Simulation summary

We ran r2SCAN+rVV10 on a shorted capacitor of polar (Pca21) Hf0.5Zr0.5O2 (111) between Ru(0001) electrodes (6 cation planes thick, ordered alloy, hcp Ru strained to fit the film, abrupt single-domain model, polarization counted from cubic fluorite) (remark: not checked against measurements) and found that its zero-field out-of-plane polarisation of the structure at the film centre, referenced to the cubic fluorite phase is 34.7 μC/cm2, its electric displacement field at the center of the film is 35.4 μC/cm2, its out-of-plane strain at the film center relative to bulk with the same in-plane lattice parameters is 0.0 % and its bulk ⟨Δz⟩ (mean out-of-plane polar cation–anion offset) is 0.17 Å.